Sb2SeTe2 (C2/m), (010) surface, 4.2 Å film / PBEsol / ⟨dNN⟩ 2.661 Å / film thickness measured between the outermost atomic centers 3.300 Å / shortest interatomic distance d_min 2.548 Å
TaWSe4 (C2/m), 2D sheet, 1 layer / PBE+D3(BJ) / ⟨dNN⟩ 2.557 Å / vertical height h between the lowest and highest atoms 3.412 Å / lattice constant a 3.367 Å / b-axis lattice constant 5.843 Å
ZrNF (F-43m), (110)-oriented surface, 5.5 Å film / PBEsol / ⟨dNN⟩ 2.167 Å / film thickness measured between the outermost atomic centers 4.751 Å / shortest interatomic distance d_min 2.114 Å
ordered Ga0.5Al0.5Sb (Cm), (010)-oriented surface, 5.6 Å film / PBE / ⟨dNN⟩ 2.866 Å / film thickness measured between the outermost atomic centers 3.554 Å / shortest interatomic distance d_min 2.807 Å